First-principles data

| compound | symmetry | case | theory | ΔE vs. the undeformed cell [meV/atom] | τ [GPa] |
|---|---|---|---|---|---|
| monoclinic ordered W0.375Mo0.625 | #12 | +2.25% shear strain between [001] and [010] | PET-OMAD-S (machine-learned potential) | 2.748 | 2.504 |